Simulation summary

baddeleyite-type hafnium oxide, nearest-neighbor Sn_Hf–Y_Hf pair, lowest-energy configuration for each charge state / DD-r²SCAN (remark: the supercell may bias an open shell's anisotropy; not checked against measurements) / linear strain dependence of the formation energy under in-plane biaxial tension on (001), defect charge +1, Fermi level pinned at the valence band edge: -105 meV/% / strain coefficient of the formation energy for uniaxial stress along [100], tension positive, charge state q = +1, E_F = VBM: -30 meV/%
α-alumina in R-3c, nearest-neighbor C_O–Mg_Al pair, lowest-energy configuration for each charge state / r²SCAN (remark: the supercell may bias an open shell's anisotropy; not checked against measurements) / dE_f/dε for biaxial strain in the (001) plane, tension positive, q = 0: -289 meV/% / rate of change of the formation energy with uniaxial-stress tensile strain along [100], q = 0, lowest value over orientations: -150 meV/% / rate of change of the formation energy with uniaxial-stress tensile strain along [100], q = 0, highest value over orientations: -75 meV/%
cubic yttrium oxide, nearest-neighbor Al_Y–v_O pair, lowest-energy configuration for each charge state / DD-r²SCAN (remark: the supercell may bias an open shell's anisotropy; not checked against measurements) / lowest (most negative or least positive) strain derivative of the formation energy among defect orientations, (001) biaxial tension, charge state +1, Fermi level at the valence band maximum: 130 meV/% / max. slope of formation energy vs. (001) biaxial tensile strain across orientational variants of the defect, q = +1, E_F = VBM: 154 meV/% / rate of change of the formation energy with uniaxial-stress tensile strain along [110], q = +1, Fermi energy at the valence band edge, lowest value over orientations: 26 meV/% / max ∂E_form/∂ε for [110] uniaxial stress, tension positive, maximum taken over orientations, charge state q = +1, ε_F = VBM: 79 meV/%
HfZrO4 in Pc, Ga on Hf's site next to W on Hf's site, an ordered alloy, in its lowest form at each charge / r²SCAN (remark: the supercell may bias an open shell's anisotropy; not checked against measurements) / dE_f/dε for biaxial strain in the (001) plane, tension positive, q = 0: 64 meV/% / slope of defect formation energy vs. axial tensile strain, uniaxial stress in the [100] direction, q = 0: -7 meV/%
rutile tin dioxide in P4_2/mnm, nearest-neighbor Al_Sn–Al_Sn pair, lowest-energy configuration for each charge state / r²SCAN (remark: the supercell may bias an open shell's anisotropy; not checked against measurements) / linear strain dependence of the formation energy under in-plane biaxial tension on (001), defect charge -1, Fermi level pinned at the valence band edge: 161 meV/% / strain coefficient of the formation energy for uniaxial stress along [100], tension positive, charge state q = -1, E_F = VBM: 32 meV/%
cubic cuprous oxide in Pn-3m, nearest-neighbor Zn_Cu–H_i pair, lowest-energy configuration for each charge state / r²SCAN (remark: the supercell may bias an open shell's anisotropy; not checked against measurements) / lowest (most negative or least positive) strain derivative of the formation energy among defect orientations, (001) biaxial tension, charge state +1, Fermi level at the valence band maximum: -25 meV/% / max. slope of formation energy vs. (001) biaxial tensile strain across orientational variants of the defect, q = +1, E_F = VBM: 22 meV/% / rate of change of the formation energy with uniaxial-stress tensile strain along [110], q = +1, Fermi energy at the valence band edge, lowest value over orientations: -8 meV/% / max ∂E_form/∂ε for [110] uniaxial stress, tension positive, maximum taken over orientations, charge state q = +1, ε_F = VBM: 11 meV/%
B1 magnesium oxide, nearest-neighbor F_O–Sc_Mg pair, lowest-energy configuration for each charge state / r²SCAN (remark: the spin is unsure; the supercell may bias an open shell's anisotropy; not checked against measurements) / minimum dE_f/dε over defect orientations for biaxial tensile strain in the (001) plane, charge state 0: -228 meV/% / biaxial strain coefficient of the defect formation energy ((001) plane, tensile positive), highest value over all orientations, charge state 0: -168 meV/% / rate of change of the formation energy with uniaxial-stress tensile strain along [110], q = 0, lowest value over orientations: -136 meV/% / rate of change of the formation energy with uniaxial-stress tensile strain along [110], q = 0, highest value over orientations: -47 meV/%
cubic scandium oxide, nearest-neighbor N_O–N_O pair, lowest-energy configuration for each charge state / r²SCAN (remark: the supercell may bias an open shell's anisotropy; not checked against measurements) / lowest (most negative or least positive) strain derivative of the formation energy among defect orientations, (001) biaxial tension, charge state +1, Fermi level at the valence band maximum: -120 meV/% / max. slope of formation energy vs. (001) biaxial tensile strain across orientational variants of the defect, q = +1, E_F = VBM: 108 meV/% / rate of change of the formation energy with uniaxial-stress tensile strain along [110], q = +1, Fermi energy at the valence band edge, lowest value over orientations: -46 meV/% / max ∂E_form/∂ε for [110] uniaxial stress, tension positive, maximum taken over orientations, charge state q = +1, ε_F = VBM: 82 meV/%